[r2SCAN] Ta4Co2N (Fd-3m), (110)-oriented surface: surface energy = 3.03 J/m²
[DD-r2SCANH] Ca2BN2H (Pnma): lowest direct band-to-band transition energy minus band gap in DD-r2SCANH = 0.24 eV
[r2SCAN] SrLa2NiS2 (P-3m1): total magnetic moment per atom = 0.00 μ_B/atom
[r2SCAN] Mn2Si3 (P-4c2): calculated VBM–CBM gap = 0.00 eV